DFT results

| Crystal | System | Theory | Farthest excursion of the struck atom (after a recoil of 11.9 eV) [Å] | Farthest excursion of the struck atom (after a recoil of 13.1 eV) [Å] | Farthest excursion of the struck atom (after a recoil of 14.3 eV) [Å] |
|---|---|---|---|---|---|
| IGZO | O PKA, layered Ga/Zn-ordered structure (b < a < c), PKA bonded to 3 In and 1 Zn, 182-atom supercell at 0 K, recoil about 3° off [100], 60° from aiming at a bonded neighbour, passing 0.9 Å from the In atom 3.9 Å ahead | r2SCAN molecular dynamics | 2.70 | 3.05 | 4.25 |